First-principles data

With HSE06 hybrid DFT, we obtain for a (100)-oriented surface of sulvanite-type copper vanadium selenide (terminated by a half-occupied layer of Cu over 2 Se, from the bulk band edges) a valence band maximum below the vacuum level of 4.9 eV. With r²SCAN+U, we obtain for the (010) surface of BaFe3(PO4)3 [Imma] (ending in half a plane of O over half a plane of BaPO2, half a plane of O and FeO2, from the bulk band edges) a valence band maximum below the vacuum level of 5.8 eV. Calculations on a (10-14)-oriented surface of NaNdSe₂ [#166] (terminated by NaNdSe₂ over NaNdSe₂, from the bulk band edges) with r²SCAN+rVV10 (remark: 4f levels left out) yield a valence band maximum below the vacuum level of 5.3 eV. Calculations on a (101)-oriented surface of La₂Mn₂O₃Se₂ [#139] (terminated by La over O, from the bulk band edges) with HSE06 hybrid DFT yield a valence band maximum below the vacuum level of 3.5 eV. Calculations on a (001)-oriented surface of MgCdS₂ [#115] (terminated by a half-occupied layer of Cd over S, from the bulk band edges) with HSE06 hybrid DFT yield a valence band maximum below the vacuum level of 6.5 eV. Calculations on the (111) surface of C9H9ClCuN5 [P-1] (ending in H over CHCl, from the bulk band edges) with r²SCAN+rVV10 yield a valence band maximum below the vacuum level of 5.8 eV. With r2SCAN meta-GGA, we obtain for a (100)-oriented surface of perovskite CrPuO₃ (terminated by 2 O over Pu, from the bulk band edges) a valence band maximum below the vacuum level of 3.7 eV. With r2SCAN meta-GGA, we obtain for a (110)-oriented surface of BeGeN₂ [#33] (terminated by GeN over GeN and BeN, from the bulk band edges) a valence band maximum below the vacuum level of 6.5 eV. Calculations on the (102) surface of Cu2AlBS4 [I-4] (ending in S over Cu2AlBS2, from the bulk band edges) with HSE06 hybrid DFT yield a valence band maximum below the vacuum level of 6.3 eV. Calculations on a (110)-oriented surface of magnesium tetraborate [#63] (terminated by BO over 3 O, from the bulk band edges) with r2SCAN meta-GGA yield a valence band maximum below the vacuum level of 7.0 eV. With r²SCAN+rVV10, we obtain for a (011)-oriented surface of C₁₈H₁₂CuKN₂O₂ [#2] (terminated by H (out of COH) over H (out of CH₂), C (out of CuC₂NH), CH (out of C₄H), C (out of CH₂), N, 2 H (out of CH₂), 3 C (out of C₄H), CuCNH (out of CuC₂NH), CH (out of CH₂), C, 2 C, CO (out of COH) and C₂H, from the bulk band edges) a valence band maximum below the vacuum level of 3.8 eV. With r²SCAN+rVV10, we obtain for a (010)-oriented surface of AgCd₂GaSe₂S₂ [#8] (terminated by AgCd₂GaSe₂S₂ over AgCd₂GaSe₂S₂, from the bulk band edges) a valence band maximum below the vacuum level of 5.6 eV. Calculations on a (100)-oriented surface of lithium tetrachloroaluminate [#14] (terminated by Cl over Li, from the bulk band edges) with r2SCAN meta-GGA yield a valence band maximum below the vacuum level of 8.2 eV. Calculations on a (001)-oriented surface of Sr₂Al₆O₁₁ [#58] (terminated by AlO₂ (out of AlO₄) over Sr₄Al₂O₆, from the bulk band edges) with HSE06 hybrid DFT yield a valence band maximum below the vacuum level of 6.7 eV. Calculations on the (111) surface of Ca2VO4 [Pbam] (ending in 2 O over CaO, from the bulk band edges) with r²SCAN+U yield a valence band maximum below the vacuum level of 3.9 eV. Calculations on a (10-11)-oriented surface of Sr₃GeN₃ [#148] (terminated by Sr over N, from the bulk band edges) with r2SCAN meta-GGA yield a valence band maximum below the vacuum level of 2.2 eV.